{"formula": "Mn2Ga2S5", "sg": "P6_3/mmc", "case": "lattice fixed to that of Co2Ga2S5", "xc": "DFT-HSE06", "magnetic moment per atom [μB/atom]": 1.11}
{"formula": "Ba2CoZnO2S2", "sg": "P3m1", "xc": "PBEsol+SOC", "magnetic moment per atom [μB/atom]": 0.37}
{"formula": "V4TaC5", "sg": "I4/m", "xc": "DFT-PBEsol", "electronic DOS in a window of about ±0.2 eV centered on the Fermi energy [states/eV per atom]": 0.540}
{"formula": "CaPdNiGa2", "sg": "I-4m2", "case": "under 2.5 GPa pressure", "xc": "DFT-r2SCAN", "volume per atom [Å3/atom]": 17.2}
{"formula": "Y3ZrRh4", "sg": "P4/mmm", "case": "-1% biaxial strain parallel to (001)", "xc": "DFT-r2SCAN", "average in-plane stress (tensile positive) [GPa]": -2.327}
{"formula": "Cs2PtBi2", "sg": "Cmcm", "xc": "MACE-MPA-0 (machine-learned potential)", "volume per atom [Å3/atom]": 42.9}
{"formula": "RuOCl2", "sg": "Immm", "xc": "vdW-DF2", "calculated band gap [eV]": 0.00}
{"formula": "Mo3Ru3AgAl", "sg": "Pmm2", "xc": "WC", "remark": "doubtful: it includes the strain energy of another functional's geometry", "ΔE_f [eV atom⁻¹]": 0.17}
{"formula": "Na4Y2ScInS8", "sg": "C2/m", "case": "on the lattice of Na4Y2ScInSe8", "xc": "DFT-r2SCAN", "⟨d_NN⟩ [angstrom]": 2.808, "mean bond length between the S site and its 6 nearest neighbours [angstrom]": 2.917}
{"formula": "C10H7N3", "sg": "P-1", "case": "+1.2% biaxial strain parallel to (010)", "xc": "HSE12s", "calculated band gap [eV]": 3.11}
{"formula": "Y4AsP2Sb", "sg": "Imma", "case": "Imma atomic arrangement with 46% mixed pairs", "xc": "DFT-r2SCAN", "ΔE_f [eV atom⁻¹]": -1.72}
{"formula": "CO2", "sg": "P4_2/mnm", "case": "under 2 GPa pressure", "xc": "rev-vdW-DF2", "min. optical phonon freq. at Γ (imag. as negative) [cm^-1]": 126.2}
{"formula": "TiNb2Si2", "sg": "P4/mbm", "xc": "PET-OMat-S (machine-learned potential)", "incompressibility [GPa]": 174}
{"formula": "SrRhO6Cl", "sg": "P312", "xc": "DFT-PBEsol", "remark": "doubtful: two programs disagree under PBEsol", "ΔE_f [eV atom⁻¹]": -0.76}
{"formula": "BaPdPt2O6", "sg": "Cmmm", "xc": "SCAN+rVV10", "electronic DOS in a window of about ±0.2 eV centered on the Fermi energy [states/eV per atom]": 0.149}
{"formula": "BaLuAgS3", "sg": "Cmcm", "case": "+1% biaxial strain parallel to (001)", "xc": "DFT-HSE06", "calculated band gap [eV]": 2.56}
{"formula": "MnFeCo3Ni3", "sg": "C2/m", "xc": "SevenNet-0 (machine-learned potential)", "min. optical phonon freq. at Γ (imag. as negative) [cm^-1]": 106.5}
{"formula": "NO2", "sg": "P2_1/c", "xc": "r2SCAN+D3(BJ)", "remark": "doubtful", "reciprocal of the direction-averaged inverse hole effective mass [m_e]": 1.329}
{"formula": "Au5Al", "sg": "P4/mmm", "xc": "DFT-HSE06", "remark": "doubtful: it relaxed to a cell whose proportions differ from the given one's by over 8%", "electronic DOS in a window of about ±0.2 eV centered on the Fermi energy [states/eV per atom]": 0.228}
{"formula": "Ti6NbAl5", "sg": "Cmmm", "xc": "r2SCAN+rVV10+SOC", "volume per atom [Å3/atom]": 16.2}
{"formula": "Ru2AgCu3", "sg": "Amm2", "case": "under uniaxial strain of +1.5% in the [001] direction", "xc": "HISS", "electronic DOS in a window of about ±0.2 eV centered on the Fermi energy [states/eV per atom]": 0.491, "strain energy per atom [meV per atom]": 1.405, "axial stress under uniaxial loading (tensile positive) [GPa]": 2.145}
{"formula": "Sr2NiSeO6", "sg": "I4/m", "xc": "LDA+U", "remark": "not the ground state", "magnetic moment per atom [μB/atom]": 0.20}
{"formula": "Ag2Te2Se", "sg": "C2/m", "xc": "HSE03", "electronic DOS in a window of about ±0.2 eV centered on the Fermi energy [states/eV per atom]": 0.428}
{"formula": "Nb5Sn", "sg": "Cmmm", "xc": "DFT-PBEsol", "volume per atom [Å3/atom]": 18.0}